DFT results

r²SCAN gives potassium tetrafluorobromate(III) [I4/mcm, No. 140] a theoretical widest gap near the Fermi level of 3.796 eV and a theoretical gap between filled and empty levels of 3.796 eV.